DD-RSH-CAM gives Ge(As) in ordered AlSb0.125As0.875 (space group #216) (an ordered alloy, on the 24g site with 4 Al neighbours at a mean 2.47 Å) a dNN(Ge–Al) at q = 0 of 2.46 Å, a displacement of Ge from the lattice site in charge state 0 of 0.09 Å, a dNN(Ge–Al) at q = -1 of 2.43 Å and a displacement of Ge from the lattice site in charge state -1 of 0.02 Å.